Computed values

Pd2AgZn6(10-10) slab (P-62m, No. 189), t_film = 19.2 Å / HSE06 (remark: doubtful: it includes the strain energy of another functional's geometry) / E_surf: 1.15 J m⁻²
TiPt3Si6(11-20) slab (P3m1, No. 156), t_film = 5.7 Å / HSE06 (remark: doubtful: it includes the strain energy of another functional's geometry) / E_surf: 1.41 J m⁻²